ZrMnFe (001) surface [Imma] by r2SCAN → surface energy 2.1 J m-2
LiMg₂InTe₄ (110) surface [I4̄] by r²SCAN+rVV10 (remark: may be polar) → surface energy 0.5 J m-2